Computed values

Task: estimate the DFT (PBE) result for FeNiP (P-62m).
Answer: max. atomic moment 1.57 μ_B, μ_0M 0.00 T, absolute DOS spin polarization at E_F 0.0 % and E(lowest non-FM order) − E(FM) -7 meV per magnetic atom

Task: estimate the r2SCAN meta-GGA result for Y3MnN (Pm-3m, No. 221).
Answer: max. atomic moment 4.78 μ_B, μ_0M 0.51 T, absolute DOS spin polarization at E_F 71 % and E(lowest non-FM order) − E(FM) 75.9 meV per magnetic atom

Q: What does r2SCAN+rVV10 give for CdVBr6 (C2) (remark: the magnetic order is undecided)?
A: The max. atomic moment is 1.09 μ_B, the μ_0M is 0.05 T and the E(lowest non-FM order) − E(FM) is 1 meV per magnetic atom.

Task: estimate the r2SCAN meta-GGA result for EuAc3O4Se2 (P3m1, No. 156) (remark: the magnetic order is undecided).
Answer: max. atomic moment 6.08 μ_B, μ_0M 0.32 T, absolute DOS spin polarization at E_F 87 % and E(lowest non-FM order) − E(FM) 0.0 meV per magnetic atom